Computed values

Formula & Symmetry & Case & Functional & Result \\
\hline
RuCoCu2Al4 & P4mm & Sn substituting for Al (next to 6 Al, 4 Co and 4 Cu), 1 in 16 & DFT (PBEsol) & substitution energy 1.45 eV \\
(001) Sc2SiSe surface & #63 & 3.7 Å thick film & r2SCAN meta-GGA & work function 3.30 eV \\
In3Al2As5 & C2/m & neutral As vacancy (site 2 of 3), 30-atom cell & DFT (PBEsol) & density of states within about 0.4 eV of the Fermi level 0.356 states/eV per atom \\
Zr4CoPt & I422 & - & EAM (force field) & bulk modulus 132 GPa \\
Zr5Ge4 & #193 & Hf incorporated on the Zr sublattice (7-fold site), on 1 of 20 sublattice sites & r2SCAN meta-GGA & density of states within about 0.4 eV of the Fermi level 0.479 states/eV per atom \\
Zn6IrCa2 & #164 & - & DFT (PBEsol) & volume 17.4 Å³ per atom \\
Ti2LaCaO6 & #155 & - & r2SCAN meta-GGA & density of states within about 0.4 eV of the Fermi level 0.291 states/eV per atom \\
TiAuAl & I4mm & (110) surface, 8.3 Å film & AM05 & density of states within about 0.2 eV of the Fermi level 0.939 states/eV per atom \\